Calculated properties

compound & space group & method & calculated least direct gap [eV] \\
\hline
manganese fluoride (Mn$_{2}$F$_{7}$) & P2$_{1}$ & r²SCAN+U & 1.54 \\
Sb$_{2}$Te$_{2}$S & P2$_{1}$/m & HSE06 & 1.06 \\